r2SCAN gives BN₂ [Pa-3] a density of 3.66 g/cm³, an energy above competing phases of 1467 meV/atom, a cohesive energy of 4.71 eV/atom and a states at Fermi level of 0.23 per eV per atom. r2SCAN gives the lanthanum gold carbide LaAu₃C₃ [P2/m] a density of 9.46 g/cm³, an energy above competing phases of 599 meV/atom, a cohesive energy of 5.14 eV/atom and a states at Fermi level of 0.19 per eV per atom. r2SCAN+rVV10 predicts that MgNb2Ru2Se8 [C2/m] (no spin) has a density of 6.19 g/cm³ and a cohesive energy of 4.66 eV/atom. r2SCAN+rVV10 predicts that intermetallic Sc₂Pd₅Bi₃ [P4/mmm] has a density of 9.39 g/cm³, an energy above competing phases of 172 meV/atom, a cohesive energy of 4.36 eV/atom and a states at Fermi level of 0.47 per eV per atom. r2SCAN+rVV10 predicts that the actinium tungsten arsenide AcW₂As₅ [P2₁] (no spin) has a density of 9.09 g/cm³, a cohesive energy of 4.93 eV/atom and a states at Fermi level of 0.127 per eV per atom. r2SCAN gives intermetallic FeRu₆Sn₁₄ [Im-3m] a density of 9.17 g/cm³, an energy above competing phases of 83 meV/atom, a cohesive energy of 4.27 eV/atom and a states at Fermi level of 0.28 per eV per atom. r2SCAN+rVV10 predicts that Ta₂NO₇ [C2/m] has a density of 5.55 g/cm³, an energy above competing phases of 288 meV/atom, a cohesive energy of 6.12 eV/atom and a states at Fermi level of 0.31 per eV per atom. r2SCAN+rVV10 predicts that CrNbRuSe6 [C2221] has a density of 6.14 g/cm³, an energy above competing phases of 92 meV/atom, a cohesive energy of 4.38 eV/atom and a states at Fermi level of 0.27 per eV per atom. r2SCAN+rVV10 gives ordered ThTe₀.₅S₀.₅ [P6₃/mmc] a density of 9.47 g/cm³, a cohesive energy of 6.21 eV/atom and a states at Fermi level of 0.868 per eV per atom. r2SCAN gives the lanthanum scandium germanide La₃ScGe₃ [Cc] a density of 6.06 g/cm³, an energy above competing phases of 65 meV/atom, a cohesive energy of 4.83 eV/atom and a states at Fermi level of 0.47 per eV per atom. r2SCAN gives Sc2Ag3Ge3 [Pmmn] a density of 7.16 g/cm³, an energy above competing phases of 109 meV/atom, a cohesive energy of 3.88 eV/atom and a states at Fermi level of 0.45 per eV per atom. r2SCAN gives the chromium iron germanide CrFeGe [I4/mmm] a density of 6.98 g/cm³, an energy above competing phases of 15 meV/atom, a cohesive energy of 4.04 eV/atom and a states at Fermi level of 0.35 per eV per atom. r2SCAN predicts that SrCuZnF7 [P21/c] has a density of 4.76 g/cm³, an energy above competing phases of -27 meV/atom and a cohesive energy of 4.07 eV/atom. r2SCAN+rVV10 predicts that Mg2MoSe3 [P-1] has a density of 5.05 g/cm³ and a cohesive energy of 4.06 eV/atom. r2SCAN+U+rVV10 gives the bismuth vanadium oxide Bi₂VO₄ [P2₁/c] a density of 8.03 g/cm³, an energy above competing phases of 238 meV/atom and a states at Fermi level of 0.36 per eV per atom. r2SCAN+rVV10 predicts that ordered AlGe₀.₅Si₀.₅Te₃ [R3] has a density of 5.24 g/cm³, an energy above competing phases of 104 meV/atom, a cohesive energy of 3.35 eV/atom and a states at Fermi level of 0.16 per eV per atom.